Calculated properties

Crystal; Space group; Case; Functional; Remark; Result
monoclinic ordered Sc0.8Al0.2N (100); C2/m; 9.0 Å thick layer; DFT (r2SCAN); -; workfunction 3.3 eV
monoclinic Fe2NiSe3; P21/m; 2D form, layer count 1; rev-vdW-DF2; -; magnetic moment per atom 0.0 μB per atom
Mg4HgSSe4; Cm; -; DFT (PBE); -; calculated VBM–CBM gap 0.9 eV
trigonal Ti3Co3Ge2Si; P3; V_Ge[0] (next to 6 Co and 3 Ti), simulation box of 27 atoms; rev-vdW-DF2; -; electronic density of states near the Fermi level (within about 0.4 eV) 0.805 states/eV per atom
B2 CoGa (110); -; 6.1 Å thick layer; r2SCAN+rVV10; -; workfunction 4.9 eV
orthorhombic Re2MoO9; Cmmm; P_O (site 3 of 4), 1 of 18 replaced; DFT (PBE); -; substitution energy E_sub 6.8 eV
orthorhombic ordered Ga1.5Al0.5NAs; Cmm2; N_As[0], relative to the pure elements, supercell of 32 atoms; PET-OMAD-S (machine-learned potential); -; defect formation enthalpy ΔHf -0.8 eV
monoclinic ordered Hf0.5Zr0.5Au2; C2/m; -; DFT (PBEsol); -; volume 18 Å^3/atom
IrPtSi2; -; (100) thin film, film thickness ~7 Å, plane indexed on the ordered lattice; hybrid DFT (HSE06); doubtful: this k-mesh is coarse for a metal; workfunction 5.0 eV
rhombohedral InSbSTe2; R3m; As_Te (6-fold site), 1 of 14 replaced; MACE-MPA-0 (machine-learned potential); doubtful: it includes the strain energy of another functional's geometry; substitution energy E_sub 1.0 eV
Pb2HfSnO6; Pmm2; -; SevenNet-l3i5 (machine-learned potential); -; volume 14 Å^3/atom
rhombohedral ordered Hf0.25Ti0.75N; R-3m; Zr_Ti (site 2 of 2), 1 of 12 replaced; PET-MAD-S 1.6 (machine-learned potential); -; substitution energy E_sub 0.3 eV